ZrSe$_2$, ultrathin sheet / DFT (PBE) / average in-plane Young's modulus of the sheet 65.02 N/m